{"compound": "Sc2PBi", "space_group": "P63/mmc", "system": "(11-20) surface, 7.6 Å film", "method": "DFT-r2SCAN", "mean density of states in a window of roughly ±0.2 eV centred on E_F [states/eV per atom]": 0.187}
{"compound": "Zr3Ir2PdAl3", "system": "thin (10-10)-oriented layer, thickness t ≈ 12 Å (ordered-cell indices), Ta substitution at the outermost Zr sites", "method": "DFT-HSE06", "mean density of states in a window of roughly ±0.2 eV centred on E_F [states/eV per atom]": 0.467}
{"compound": "Y3Rh2Ag", "space_group": "P4/mmm", "method": "DFT-PBEsol", "mean density of states in a window of roughly ±0.2 eV centred on E_F [states/eV per atom]": 0.610}
{"compound": "tetragonal Ti5Rh4Pt(101) surface", "space_group": "No. 123", "system": "11.4 Å thick film", "method": "DFT-r2SCAN", "mean density of states in a window of roughly ±0.2 eV centred on E_F [states/eV per atom]": 0.925}
{"compound": "orthorhombic TiIr2(100) surface", "space_group": "No. 65", "system": "7.7 Å thick film", "method": "r2SCAN-L", "mean density of states in a window of roughly ±0.2 eV centred on E_F [states/eV per atom]": 0.882}
{"compound": "orthorhombic RuCo2Ni2Al5(010) surface", "space_group": "No. 38", "system": "8.0 Å thick film", "method": "DFT-HSE06", "mean density of states in a window of roughly ±0.2 eV centred on E_F [states/eV per atom]": 0.250, "spin polarisation in the vicinity of the Fermi level [%]": -4.15, "max. atomic spin moment m_s [μ_B]": 1.675}
{"compound": "Ta5Mo4Co", "system": "(110) film, about 9 Å thick, with Ni for the outermost Co", "method": "DFT-PBEsol", "mean density of states in a window of roughly ±0.2 eV centred on E_F [states/eV per atom]": 0.814}
{"compound": "Nb3Pd", "system": "thin (010)-oriented layer, ~9 Å slab cut parallel to the {110} planes of the cubic parent structure", "method": "WC", "mean density of states in a window of roughly ±0.2 eV centred on E_F [states/eV per atom]": 1.029}
{"compound": "Pd2Zn5", "system": "thin (100)-oriented layer, ~13 Å thick, outermost Zn replaced by Li", "method": "GAM", "mean density of states in a window of roughly ±0.2 eV centred on E_F [states/eV per atom]": 0.329}
{"compound": "monoclinic NbVC(010) surface", "space_group": "No. 12", "system": "4.5 Å thick film", "method": "r2SCAN+D3(BJ)-ATM", "mean density of states in a window of roughly ±0.2 eV centred on E_F [states/eV per atom]": 0.670}
{"compound": "Ti5Ru", "space_group": "P63/mmc", "system": "(10-10) surface, 14.1 Å film", "method": "DFT-PBEsol", "mean density of states in a window of roughly ±0.2 eV centred on E_F [states/eV per atom]": 1.426}
{"compound": "Au2Zn2Al", "system": "thin (010)-oriented layer, thickness t ≈ 14 Å (ordered-cell indices), Ni substitution at the outermost Au sites", "method": "WC", "remark": "doubtful: the cells may differ in a second way, such as a distortion that only some of them made, so their differences needn't come from the stated change", "mean density of states in a window of roughly ±0.2 eV centred on E_F [states/eV per atom]": 0.338}
{"compound": "TiOCl", "space_group": "Pmmn", "system": "sheet, 1 layer", "method": "r2SCAN+D3(BJ)", "mean density of states in a window of roughly ±0.2 eV centred on E_F [states/eV per atom]": 0.530}
{"compound": "tetragonal Ta5W4(110) surface", "space_group": "No. 139", "system": "13.7 Å thick film", "method": "DFT-r2SCAN", "mean density of states in a window of roughly ±0.2 eV centred on E_F [states/eV per atom]": 0.827}
{"compound": "tetragonal Sr2Cu6As5(101) surface", "space_group": "No. 139", "system": "12.4 Å thick film", "method": "r2SCAN+rVV10+SOC", "remark": "doubtful: the cells may differ in a second way, such as a distortion that only some of them made, so their differences needn't come from the stated change", "mean density of states in a window of roughly ±0.2 eV centred on E_F [states/eV per atom]": 0.328}
{"compound": "rhombohedral Au3Al2(10-11) surface", "space_group": "No. 166", "system": "10.5 Å thick film", "method": "DFT (LDA)", "mean density of states in a window of roughly ±0.2 eV centred on E_F [states/eV per atom]": 0.366}
{"compound": "Heusler ScPd2Pb(110) surface", "system": "7.0 Å thick film", "method": "r2SCAN+rVV10", "mean density of states in a window of roughly ±0.2 eV centred on E_F [states/eV per atom]": 0.486}
{"compound": "orthorhombic Ta3V2Mo3", "space_group": "No. 71", "method": "HSE12s", "mean density of states in a window of roughly ±0.2 eV centred on E_F [states/eV per atom]": 0.664}
{"compound": "inverse Heusler Mn2CoGa(110) surface", "system": "4.0 Å thick film", "method": "HISS", "mean density of states in a window of roughly ±0.2 eV centred on E_F [states/eV per atom]": 0.267, "spin polarisation in the vicinity of the Fermi level [%]": 21.46, "max. atomic spin moment m_s [μ_B]": 4.332}
{"compound": "rhombohedral Pt3Cu4(11-20) surface", "space_group": "No. 160", "system": "6.7 Å thick film", "method": "DFT-HSE06", "mean density of states in a window of roughly ±0.2 eV centred on E_F [states/eV per atom]": 0.370}
{"compound": "hexagonal Pt2Te(0001) surface", "space_group": "No. 194", "system": "4.3 Å thick film", "method": "DFT-r2SCAN", "mean density of states in a window of roughly ±0.2 eV centred on E_F [states/eV per atom]": 0.712}
{"compound": "tetragonal Ti5RuFe4", "space_group": "No. 123", "method": "DFT-r2SCAN", "mean density of states in a window of roughly ±0.2 eV centred on E_F [states/eV per atom]": 0.195, "polycrystalline shear modulus in the Voigt-Reuss-Hill approximation [GPa]": 116.0, "aggregate Young's modulus Y (VRH) [GPa]": 294.0, "elastic tensor component C11 [GPa]": 429.9, "elastic tensor component C12 [GPa]": 94.01, "elastic tensor component C13 [GPa]": 103.2}
{"compound": "tetragonal MoPt5Cu4(101) surface", "space_group": "No. 123", "system": "8.2 Å thick film", "method": "DFT-PBEsol", "mean density of states in a window of roughly ±0.2 eV centred on E_F [states/eV per atom]": 0.833}
{"compound": "tetragonal AgIn2Sn2(100) surface", "space_group": "No. 107", "system": "13.0 Å thick film", "method": "DFT (LDA)", "mean density of states in a window of roughly ±0.2 eV centred on E_F [states/eV per atom]": 0.462}
{"compound": "trigonal HgSbP", "space_group": "No. 156", "method": "optB86b-vdW", "mean density of states in a window of roughly ±0.2 eV centred on E_F [states/eV per atom]": 0.298, "average Fermi velocity [10⁵ m/s]": 9.341}
{"compound": "NbRhPtCu", "space_group": "I-4m2", "system": "(100) surface, 5.9 Å film", "method": "vdW-DF3-opt1", "mean density of states in a window of roughly ±0.2 eV centred on E_F [states/eV per atom]": 1.129}
{"compound": "rhombohedral Ta5Ni8(10-11) surface", "space_group": "No. 166", "system": "8.1 Å thick film", "method": "DFT-r2SCAN", "mean density of states in a window of roughly ±0.2 eV centred on E_F [states/eV per atom]": 1.004}
{"compound": "tetragonal Zr4PtGa(100) surface", "space_group": "No. 97", "system": "13.3 Å thick film", "method": "mBEEF", "mean density of states in a window of roughly ±0.2 eV centred on E_F [states/eV per atom]": 1.119}
{"compound": "rhombohedral Pt2Ag3(10-11) surface", "space_group": "No. 166", "system": "9.6 Å thick film", "method": "DFT-PBEsol", "mean density of states in a window of roughly ±0.2 eV centred on E_F [states/eV per atom]": 0.525}
{"compound": "orthorhombic TaNi5(100) surface", "space_group": "No. 65", "system": "7.2 Å thick film", "method": "vdW-DF3-opt1", "mean density of states in a window of roughly ±0.2 eV centred on E_F [states/eV per atom]": 0.868}
{"compound": "CdCoOS", "system": "thin (100)-oriented layer, thickness t ≈ 11 Å (ordered-cell indices), Pb substitution at the outermost Cd sites", "method": "DFT-PBEsol", "remark": "doubtful: the cells may differ in a second way, such as a distortion that only some of them made, so their differences needn't come from the stated change", "mean density of states in a window of roughly ±0.2 eV centred on E_F [states/eV per atom]": 0.559, "spin polarisation in the vicinity of the Fermi level [%]": -76.11, "max. atomic spin moment m_s [μ_B]": 2.153}
{"compound": "tetragonal Ti2Pd2Ag", "space_group": "No. 127", "method": "DFT-PBEsol", "mean density of states in a window of roughly ±0.2 eV centred on E_F [states/eV per atom]": 1.016, "polycrystalline shear modulus in the Voigt-Reuss-Hill approximation [GPa]": 45.25, "aggregate Young's modulus Y (VRH) [GPa]": 123.7, "elastic tensor component C11 [GPa]": 202.5, "elastic tensor component C12 [GPa]": 127.2, "elastic tensor component C13 [GPa]": 135.2}